Calculated properties

Task: estimate the rev-vdW-DF2 result for Mo(CH2CHCHCH2)3/Mo(110) (remark: some starts fell apart, so it may be short-lived).
Answer: shortest bond from adsorbate Mo to surface Mo 2.37 angstrom, shortest C-Mo distance (adsorbate C, surface Mo) 2.18 angstrom, shortest H-Mo distance (adsorbate H, surface Mo) 1.93 angstrom, longest carbon-carbon bond length in the adsorbate 1.52 angstrom, max. C-H bond length (adsorbate) 1.18 angstrom and max. Mo-C bond length (adsorbate) 2.53 angstrom